First-principles data

monoclinic Li3Mg2BiO6 (C2/m); MACE-MPA-0 (machine-learned potential); atomic volume: 11 Å^3/atom